{"compound": "AgWO3(OH)·H2O", "space_group": "P21", "method": "HSE06", "calculated E_g (direct) [eV]": 3.39}